DFT results

At the vdW-DF2 level, C2 In1 Mo3 (space group P6$_{3}$/mmc) shows a density of states within about 0.4 eV of the Fermi level of 0.717 states/eV per atom.

At the r2SCAN+rVV10 level, As1 Ca1 O6 V1 (space group P312) (remark: doubtful: it includes the strain energy of another functional's geometry) shows a formation energy of -2.41 eV per atom.

At the PBEsol level, Ta1 V8 (space group I4/mmm) ((001) plane strained biaxially by +0.75%) shows a calculated band gap of 0.00 eV.

According to HSE12s, Mn3 Se4 (space group Fd$\bar{3}$m) has a calculated band gap of 0.00 eV.

According to rev-vdW-DF2, Hf1 Te8 Ti2 Zr1 (space group P2/m) (ε_[100] = -0.75%, uniaxial) has a volume of 28.1 Å³ per atom.

At the r2SCAN level, WRu3 (space group Imm2) shows a longest distance from Ru to its first shell of neighbours of 2.762 Å.

At the r2SCAN+rVV10 level, Sb4 Se7 Si1 (space group P$\bar{3}$m1) (lattice parameters set to SiBi$_{4}$Se$_{7}$ values) shows a calculated band gap of 0.21 eV.

At the MACE-MPA-0 (machine-learned potential) level, Al1 Ni1 O3 (space group R3c) shows a shear modulus (Hill average) of 69.66 GPa, a Young's modulus (Hill average) of 185.3 GPa, an elastic constant C11 of 283.0 GPa, an elastic constant C12 of 160.5 GPa, an elastic constant C13 of 105.1 GPa and an elastic constant C33 of 325.1 GPa.

According to PBEsol, Co10 Mn8 Ni1 Pd1 (space group I4/mmm) has a net magnetic moment of 1.70 μB per atom.

At the r2SCAN+D3(BJ) level, C10H6As4Se4 (space group Fmmm) shows a hole mass (harmonic mean over directions) of 0.664 m_e.

At the HSE06+D3 level, Al4 Br1 Cl1 I2 S4 (space group P1) (remark: doubtful) shows a hole mass (harmonic mean over directions) of 0.708 m_e.

At the SevenNet-l3i5 (machine-learned potential) level, Bi2 Co1 La4 (space group I4/mmm) shows a volume of 33.6 Å³ per atom.

According to BEEF-vdW, Hf2Si (space group P-62m) has a volume of 19.0 Å³ per atom.

According to GFN1-xTB (tight binding), Al1 Pt8 (space group I4/mmm) has a lowest optical phonon at the zone centre (negative if imaginary) of 74.17 cm⁻¹.

At the LAK level, Mo1 S6 Sn1 Ti1 (space group P3m1) shows a calculated band gap of 0.00 eV.

At the HSE06+D3 level, CH4 (space group I-43m) (remark: doubtful: the pseudopotential, basis or grid may have caused an error) shows a density of 0.567 g/cm³.